First-principles data

RPBE on rescaled rev-vdW-DF2 geometries gives Ag_Ti in Ti5Si3(0001) (Si/Ti-terminated, site depth 0.2 Å) (remark: the same calculation in rev-vdW-DF2 missed its lab check on pure metals) an E_sub (Ag replacing Ti, solid Ag and Ti as references) of 0.58 eV.

r²SCAN predicts that one impact of a neutral 5 eV Cl atom on amorphous SiO2 with 1.4 free OH groups per nm² (impacting along the normal, with in-plane distances of 0.34 Å from O (0.6 Å below the surface top) and 1.46 Å from Si (1.2 Å below the surface top), at 0 K) (remark: not checked against measurements; one trajectory, not a mean; a learned potential made the glass) has a net energy change after the Cl impact: relaxed slab with the Cl plus whatever left it at rest, minus pristine slab plus free Cl of -0.65 eV.